Computed values

initially bare GaAs(110), after adsorbing 5.9 F per nm², 1.35 nm² cell by r2SCAN+rVV10 (remark: a rebuilt layer, which a real surface needn't reach; from a provisional projection) => mean F-Ga ICOHP (added F bonded to 2 Ga) -4.14 eV, mean F-Ga bond order ICOBI (added F bonded to 2 Ga) 0.40
GaN(0001), with NH2 on three in four of the top Ga atoms and NH3 on the rest, after adsorbing 1.0 HF per nm², 1.05 nm² cell by r2SCAN+rVV10 (remark: from a provisional projection; the polar slab has an unscreened field) => mean F-Ga ICOHP (added F bonded to 1 Ga) -5.80 eV, mean F-Ga bond order ICOBI (added F bonded to 1 Ga) 0.50